Formula	Symmetry	Case	Method	WF [eV]
PtCuIn$_4$(001)	P4/mmm	-	r2SCAN meta-GGA	4.17
LiRhIn2	Fm-3m	(210) surface	r2SCAN meta-GGA	3.81
Zr$_6$RhTe$_2$(10-10)	P-62m	-	r2SCAN meta-GGA	3.68
ordered Hf$_{0.5}$Ti$_{0.5}$B$_2$(11-24)	P6/mmm	-	r2SCAN meta-GGA	4.12
Mg$_4$Ag$_5$In(10-17)	R-3m	-	r2SCAN meta-GGA	4.02
Nb$_3$Be$_3$Ga$_2$(001)	Cmcm	-	r2SCAN meta-GGA	4.75
ZrTi3	P63/mmc	(0001) surface	DFT (PBEsol)	4.37
Zr$_2$N(101)	P4$_2$/mnm	-	DFT (PBEsol)	3.10
Nd3ZnO	Cmcm	(011) surface	r²SCAN+rVV10	3.07
Zr$_3$SiO(010)	Cmcm	-	r²SCAN+rVV10	3.62
LaIrSi-type BaPtAs(201)	-	-	r2SCAN meta-GGA	2.96
KAu$_4$Sn$_2$(001)	I-4c2	-	r2SCAN meta-GGA	2.87